Calculated properties

Formula & Symmetry & Case & Functional & Remark & ε(-1/-2) − E$_{VBM}$ for the lowest-energy orientation under [100] uniaxial stress at +1% strain [eV] \\
\hline
rhombohedral LaAlO3 & R-3c & Hf on Al's site next to a vacancy of La, in its lowest form at each charge & hybrid DFT (HSE06) & rough, as the host's stress is far from linear; the supercell may bias an open shell's anisotropy; it may have changed its form; not checked against measurements & 0.702 \\